[PBE] theta-CuGa₂: density of states within about 0.4 eV of the Fermi level = 0.250 states/eV per atom
[PBEsol] TiPdGe (P31m), Al substituting for Ge (next to 3 Pd and 6 Ti), 1 in 9: density of states within about 0.4 eV of the Fermi level = 0.701 states/eV per atom
[r2SCAN+SOC] TiTaSi₄ (Amm2, orthorhombic): density of states within about 0.4 eV of the Fermi level = 0.378 states/eV per atom
[PBEsol] Hf₅ZrN₆ (C2/m, monoclinic), neutral missing Hf atom (site 2 of 3), 36 atoms per supercell: density of states within about 0.4 eV of the Fermi level = 0.269 states/eV per atom
[TPSS] HfGe₂ (hafnium digermanide) (Cmcm, orthorhombic): density of states within about 0.4 eV of the Fermi level = 0.284 states/eV per atom
[PBE] TiNiSi₂ (P4/mmm, tetragonal), neutral missing Ni atom, 32 atoms per supercell: density of states within about 0.4 eV of the Fermi level = 0.493 states/eV per atom
[r2SCAN+D3(BJ)] Hf₄S₂Se₃Te₃ (P3m1, trigonal) (remark: doubtful): density of states within about 0.4 eV of the Fermi level = 0.111 states/eV per atom
[PBE] cubic titanium hydride, vanadium-on-Ti substitution, 1 out of 8 (remark: doubtful: the average over energy may be far from the value at the Fermi level itself, and can even change the other way): density of states within about 0.4 eV of the Fermi level = 0.498 states/eV per atom
[PBEsol] InLiO (P4/mmm, tetragonal), neutral In interstitial, 24 atoms per supercell: density of states within about 0.4 eV of the Fermi level = 0.149 states/eV per atom
[PBE] WN (tungsten mononitride) (P6₃mc, hexagonal), (10-10) facet, 7.5 Å thin film: density of states within about 0.4 eV of the Fermi level = 0.563 states/eV per atom
[r2SCAN] LaAg₂ (Imma, orthorhombic), Cd-on-Ag substitution, 1 out of 16: density of states within about 0.4 eV of the Fermi level = 0.754 states/eV per atom
[r2SCAN+rVV10] Hf₅Al₂C₃ (R-3m, rhombohedral), Ta-on-Hf substitution (site 1 of 3), with 6.67% tantalum: density of states within about 0.4 eV of the Fermi level = 0.253 states/eV per atom
[rSCAN] NbW4 (R-3m), Ta substituting for Nb, 14.3% Ta: density of states within about 0.4 eV of the Fermi level = 0.390 states/eV per atom
[r2SCAN] TiNbAlC (P-6m2, hexagonal): density of states within about 0.4 eV of the Fermi level = 0.336 states/eV per atom
[AM05] BaMg₂Zn₂Si₃ (P-4m2, tetragonal), Y-on-Ba substitution, 1 out of 4: density of states within about 0.4 eV of the Fermi level = 0.206 states/eV per atom
[r2SCAN] Mo₃Si (trimolybdenum silicide) (Fm-3m, cubic), Ga-on-Si substitution, 1 out of 8: density of states within about 0.4 eV of the Fermi level = 0.694 states/eV per atom